amorphous form of InGaZnO4, Ga atom (bonded to 4 O; 2.77 Å from the defect) at interstitial H (charge +1; as a hydroxyl; nearest metals In at 2.5 Å, In at 2.7 Å, In at 2.7 Å, Ga at 2.7 Å and Ga at 2.8 Å) | HSE06 on r²SCAN geometries (remark: such values missed their lab check; a learned potential made the glass) | quadrupole coupling C_Q of ⁷¹Ga: -12.2 MHz